Simulation summary

crystal; space group; method; total DOS at the Fermi energy calculated with SOC [per eV per atom]
LaPt3In3; P63/m; r2SCAN; 0.50
Y₄BiTeSe₂; P2/m, no. 10; r2SCAN+rVV10; 0.39